First-principles data

Q: What does r2SCAN give for monoclinic Fe2Co5 (C2/m)?
A: The net spin moment is 2.18 μB per atom.

Task: estimate the r2SCAN result for Hf8Co3Cu (C222).
Answer: net spin moment 0.09 μB per atom